Computed values

formula & space group & system & method & result \\
\hline
MgGeTe$_{2}$ & R-3m, No. 166 & - & HSE06 & theoretical VBM–CBM gap 0.61 eV \\
Sr2Ru4Ge2AsP & Amm2 & - & r²SCAN+SOC & cell volume per atom 18.9 Å^3/atom \\
Li$_{4}$AgCl$_{5}$ & R3m, No. 160 & ε_[1-100] = +2%, uniaxial & r2SCAN & cell volume per atom 21.7 Å^3/atom \\
SbAlF$_{6}$ & R-3, No. 148 & - & PET-MAD-S 1.6+D3(BJ) (machine-learned potential) & lowest optical phonon frequency at Γ (imaginary shown as negative) 131.1 1/cm \\